First-principles data

Crystal, System, Method, Remark, Result
gaseous Ru(allyl)Cl(CO)2⁻, "doublet, anion of: (allyl)dicarbonylchlororuthenium", ωB97X-D3(BJ), -, minimum center–ligand bond length r(Ru–C) 1.844 Å; longest Ru–C distance from the central atom to a ligand 2.268 Å; Ru–Cl distance 2.470 Å; bond angle ∠(C–Ru–C) 92 deg; smallest ∠(C–Ru–Cl) 91 deg; ∠(C–Ru–Cl)_max 156 deg
gaseous RuCp(CO)⁺, "singlet, cation of: carbonyl(cyclopentadienyl)ruthenium", ωB97X-D3(BJ), -, minimum center–ligand bond length r(Ru–C) 1.973 Å; longest Ru–C distance from the central atom to a ligand 2.190 Å; angle between the Ru–C bond and the Ru–Cp centroid vector 125 deg
gaseous Ru(PhEt)(chd)⁻, "doublet, anion of: (1,3-cyclohexadiene)(ethylbenzene)ruthenium", ωB97X-D3(BJ), the ion is at best metastable, minimum center–ligand bond length r(Ru–C) 2.092 Å; longest Ru–C distance from the central atom to a ligand 2.612 Å; PhEt-Ru-chd angle 176 degrees
gaseous RuCp(allyl)(CO), name: (allyl)(carbonyl)(cyclopentadienyl)ruthenium, ωB97X-D3(BJ), -, minimum center–ligand bond length r(Ru–C) 1.858 Å; longest Ru–C distance from the central atom to a ligand 2.233 Å; angle between the Ru–C bond and the Ru–Cp centroid vector 127 deg; C-Ru-allyl angle 93 degrees; Cp-Ru-allyl angle 140 degrees
gaseous Ru(C6H6)(chd), "name: (benzene)(1,3-cyclohexadiene)ruthenium", ωB97X-D3(BJ), -, minimum center–ligand bond length r(Ru–C) 2.115 Å; longest Ru–C distance from the central atom to a ligand 2.222 Å; C6H6-Ru-chd angle 176 degrees
gaseous RuEt(CO)2⁺, "singlet, cation of: dicarbonyl(ethyl)ruthenium", ωB97X-D3(BJ), -, minimum center–ligand bond length r(Ru–C) 1.835 Å; longest Ru–C distance from the central atom to a ligand 2.001 Å; smallest carbon–ruthenium–carbon angle 88 deg; ∠(C–Ru–C)_max 103 deg
gaseous Ru(CO)3(PH3), name: tricarbonyl(phosphine)ruthenium, ωB97X-D3(BJ), -, minimum center–ligand bond length r(Ru–C) 1.898 Å; longest Ru–C distance from the central atom to a ligand 1.907 Å; Ru–P distance 2.329 Å; smallest carbon–ruthenium–carbon angle 91 deg; ∠(C–Ru–C)_max 139 deg; smallest ∠(C–Ru–P) 90 deg
gaseous Ru(C6H6)(chd)⁺, "doublet, cation of: (benzene)(1,3-cyclohexadiene)ruthenium", ωB97X-D3(BJ), -, minimum center–ligand bond length r(Ru–C) 2.152 Å; longest Ru–C distance from the central atom to a ligand 2.286 Å; C6H6-Ru-chd angle 163 degrees
gaseous Ru(C6H6)(cod), "cod: 1,5-cyclooctadiene", PBE0-D3(BJ), -, shortest center-to-ligand Ru-C distance 2.129 Å; longest Ru–C distance from central atom to ligand 2.249 Å; IAO atomic charge at the Ru center 0.60 e; Bader charge of the central Ru atom 0.62 e
gaseous RuCpCl⁻, "doublet, anion of: chloro(cyclopentadienyl)ruthenium", ωB97X-D3(BJ), a ground state's spin is unsure, minimum center–ligand bond length r(Ru–C) 2.112 Å; longest Ru–C distance from the central atom to a ligand 2.220 Å; Ru–Cl distance 2.367 Å; angle between the Ru–Cl bond and the Ru–Cp centroid vector 166 deg
gaseous Ru(CO)3(NCMe)⁻, "doublet, anion of: (acetonitrile)tricarbonylruthenium", ωB97X-D3(BJ), -, minimum center–ligand bond length r(Ru–C) 1.861 Å; longest Ru–C distance from the central atom to a ligand 1.877 Å; Ru–N distance 2.087 Å; smallest carbon–ruthenium–carbon angle 95 deg; ∠(C–Ru–C)_max 120 deg; smallest ∠(C–Ru–N) 100 deg
gaseous RuCpMe(CO), name: carbonyl(cyclopentadienyl)(methyl)ruthenium, ωB97X-D3(BJ), -, minimum center–ligand bond length r(Ru–C) 1.876 Å; longest Ru–C distance from the central atom to a ligand 2.262 Å; bond angle ∠(C–Ru–C) 92 deg; lowest value of ∠C–Ru–Cp 127 deg; widest angle at ruthenium between carbon and a cyclopentadienyl ring centroid 131 deg
gaseous Ru(cod)(CO)⁺, "doublet, cation of: carbonyl(1,5-cyclooctadiene)ruthenium", ωB97X-D3(BJ), -, minimum center–ligand bond length r(Ru–C) 1.934 Å; longest Ru–C distance from the central atom to a ligand 2.302 Å; C-Ru-cod angle 137 degrees
gaseous RuCpH(CO)2⁺, "doublet, cation of: dicarbonyl(cyclopentadienyl)hydridoruthenium", ωB97X-D3(BJ), -, minimum center–ligand bond length r(Ru–C) 1.949 Å; longest Ru–C distance from the central atom to a ligand 2.231 Å; centre-to-ligand Ru–H distance 1.570 Å; bond angle ∠(C–Ru–C) 99 deg; angle between the Ru–C bond and the Ru–Cp centroid vector 131 deg; angle subtended at Ru by C and H 80 deg
gaseous Ru(CO)3(thf), name: tricarbonyl(tetrahydrofuran)ruthenium, ωB97X-D3(BJ), -, minimum center–ligand bond length r(Ru–C) 1.839 Å; longest Ru–C distance from the central atom to a ligand 1.907 Å; centre-to-ligand Ru–O distance 2.159 Å; smallest carbon–ruthenium–carbon angle 89 deg; ∠(C–Ru–C)_max 139 deg; smallest ∠(C–Ru–O) 94 deg
gaseous Ru(dmbd)(CO)2, "name: dicarbonyl(2,3-dimethylbutadiene)ruthenium", ωB97X-D3(BJ), -, minimum center–ligand bond length r(Ru–C) 1.901 Å; longest Ru–C distance from the central atom to a ligand 2.196 Å; bond angle ∠(C–Ru–C) 97 deg; smallest C-Ru-dmbd angle 123 degrees; largest C-Ru-dmbd angle 124 degrees